When tetragonal Pd<sub>3</sub>NiZn<sub>2</sub> [No. 123] is calculated with PBEsol+SOC, the density of states within about 0.4 eV of the Fermi level is 0.758 states/eV per atom, the largest spin moment on one atom is 0.569 μB and the largest orbital moment on one atom, in size is 0.092 μB.
We ran GGA-PBEsol on monoclinic Nb<sub>6</sub>Pt<sub>3</sub>Cu<sub>2</sub>Ni [No. 12] and found that its density of states within about 0.4 eV of the Fermi level is 0.692 states/eV per atom, its shear modulus (Hill average) is 86.05 GPa, its Young's modulus (Hill average) is 228.6 GPa, its highest zone-centre vibration of the computed cell is 264.1 cm⁻¹, its energy of mixing from Nb2PtNi and Nb2PtCu in the P4/mmm structure is -2.384 meV/atom and its Poisson's ratio (Hill average) is 0.328.
We ran LDA on AlB2-type zirconium diboride and found that its density of states within about 0.4 eV of the Fermi level is 0.094 states/eV per atom.
We ran HSE06 on hexagonal Ta<sub>2</sub>WN<sub>3</sub> [No. 190] and found that its density of states within about 0.4 eV of the Fermi level is 0.290 states/eV per atom, its shear modulus (Hill average) is 153.7 GPa, its Young's modulus (Hill average) is 401.0 GPa, its elastic constant C11 is 508.7 GPa, its elastic constant C12 is 279.4 GPa and its elastic constant C13 is 211.8 GPa.
When monoclinic Fe<sub>2</sub>AuC [No. 12] is calculated with LDA, the density of states within about 0.4 eV of the Fermi level is 0.756 states/eV per atom, the spin polarisation near the Fermi level is -60.96 % and the largest spin moment on one atom is 1.665 μB.
When NbVAl [Imma] is calculated with N12, the density of states within about 0.4 eV of the Fermi level is 0.903 states/eV per atom.
We ran rVV10 on trigonal GaB<sub>2</sub>N<sub>2</sub>Sb [No. 156] and found that its density of states within about 0.4 eV of the Fermi level is 0.189 states/eV per atom.
We ran GGA-PBEsol on tetragonal AgCd<sub>2</sub>AlO<sub>4</sub> [No. 121] and found that its density of states within about 0.4 eV of the Fermi level is 0.227 states/eV per atom.
When orthorhombic Ta<sub>4</sub>CuNi<sub>2</sub> [No. 65] is calculated with r²SCAN, the density of states within about 0.4 eV of the Fermi level is 0.881 states/eV per atom, the highest zone-centre vibration of the computed cell is 319.9 cm⁻¹ and the energy of mixing from Ta4Cu3 and Ta4Ni3 in the P6/mmm structure is 16.32 meV/atom.
When monoclinic CaLaMg<sub>4</sub>As<sub>4</sub> [No. 12] is calculated with GGA-PBEsol, the density of states within about 0.4 eV of the Fermi level is 0.266 states/eV per atom and the energy of mixing from CaMg2As2 and LaMg2As2 in the P-3m1 structure is 13.76 meV/atom.
When NaCl-type lanthanum monosulfide is calculated with r²SCAN-L, the density of states within about 0.4 eV of the Fermi level is 0.560 states/eV per atom.
We ran GGA-PBEsol on orthorhombic NbW<sub>2</sub>Mo<sub>9</sub> [No. 71] and found that its density of states within about 0.4 eV of the Fermi level is 0.581 states/eV per atom.